Calculated properties

compound, functional, remark, result
TaAs2(20-1) on BaMgF4(010), r2SCAN+rVV10 with HSE06 band edges, this method failed a lab check: a barrier's change between two metals on one substrate, electron barrier height 4.32 eV; hole barrier height 5.15 eV
MoSi2-type OsAl2, r²SCAN, -, ΔH_f -0.6 eV per atom
P4/nmm SnO(001) on R-3m Ba3V2O8(01-12), r2SCAN+rVV10 with HSE06 band edges, -, band offset VBM(SnO) − VBM(Ba3V2O8) 3.19 eV; band offset CBM(SnO) − CBM(Ba3V2O8) -1.91 eV
GaAs0.875Sb0.125/Al0.25Ga0.75As0.875Sb0.125 on GaAs(001), HSE06 + spin-orbit coupling, -, band offset CBM(Al0.25Ga0.75As0.875Sb0.125) − CBM(GaAs0.875Sb0.125) 0.241 eV; band offset VBM(GaAs0.875Sb0.125) − VBM(Al0.25Ga0.75As0.875Sb0.125) 0.126 eV; calculated bandgap of GaAs0.875Sb0.125 1.06 eV; calculated bandgap of Al0.25Ga0.75As0.875Sb0.125 1.42 eV
TmN(100)/TiO2(100) [P42/mnm] stack, r2SCAN+rVV10 with HSE06 band edges, 4f levels left out, band offset VBM(TmN) − VBM(TiO2) 2.88 eV; band offset CBM(TmN) − CBM(TiO2) 0.438 eV
2D heterostructure PtTe2/MgAl2S4, HSE06 with r2SCAN's spin-orbit shift, -, calculated bandgap of MgAl2S4 3.02 eV; calculated bandgap of PtTe2 0.646 eV
Ag(100) on AgLaOS(102), r2SCAN+rVV10 with HSE06 band edges, this method failed a lab check: a barrier's change between two metals on one substrate, electron barrier height 1.13 eV; hole barrier height 1.26 eV
TiO2(110) [P42/mnm]/RuP2(010), r2SCAN+rVV10, -, ideal work of separation 0.755 J/m2; shortest distance across the interface 1.60 angstrom; interface dipole Δ -0.0155 eV